Calculated properties

Q: What does PET-OMat-S (machine-learned potential) give for the (100) facet of Cu2MgSiSe4 [I-42m] (t_film = 5.7 Å) (remark: doubtful: the cells may differ in a second way, such as a distortion that only some of them made, so their differences needn't come from the stated change)?
A: The E_surf is 0.31 J/m².

Task: estimate the HSE06 result for the (010) facet of AgSrBa2 [Pnma] (t_film = 5.5 Å) (remark: doubtful: it includes the strain energy of another functional's geometry).
Answer: E_surf 0.34 J/m²

Task: estimate the HSE06 result for the (10-10) facet of tantalum arsenide [P63/mmc] (t_film = 17.3 Å) (remark: doubtful: it includes the strain energy of another functional's geometry).
Answer: E_surf 1.74 J/m²

Q: What does PBEsol give for the (100) facet of CuPdSrAsSb [P4/nmm] (t_film = 6.8 Å)?
A: The E_surf is 0.81 J/m².

Task: estimate the PBEsol result for the (010) surface of Pb5HgTe6 [C2/m] (6.8 Å film).
Answer: E_surf 0.49 J/m²

Q: What does PET-MAD-S 1.6 (machine-learned potential) give for the (11-20) facet of PtCaAs [P-6m2] (t_film = 6.3 Å)?
A: The E_surf is 1.07 J/m².

Task: estimate the r2SCAN result for the (001) surface of TaNb4 [I4/m] (9.8 Å film).
Answer: E_surf 2.48 J/m²

Task: estimate the vdW-DF2 result for the (11-20) surface of InAlPSb [P3m1] (4.2 Å film) (remark: doubtful: it includes the strain energy of another functional's geometry).
Answer: E_surf 0.44 J/m²

Task: estimate the HSE06 result for the (10-11) facet of AgPt4 [R-3m] (t_film = 9.5 Å) (remark: doubtful: it includes the strain energy of another functional's geometry).
Answer: E_surf 1.76 J/m²

Q: What does BEEF-vdW give for the (100) facet of In2Au3Pd [C2/m] (t_film = 11.9 Å) (remark: doubtful: it includes the strain energy of another functional's geometry)?
A: The E_surf is 0.72 J/m².

Q: What does revTPSS give for the (11-20) facet of IrLiRb2H6 [P-3m1] (t_film = 11.8 Å) (remark: doubtful: it includes the strain energy of another functional's geometry)?
A: The E_surf is 0.30 J/m².

Q: What does r2SCAN+SOC give for the (11-20) facet of Zn2AgSc4Mg [R-3m] (t_film = 11.9 Å) (remark: doubtful: it includes the strain energy of another functional's geometry)?
A: The E_surf is 1.32 J/m².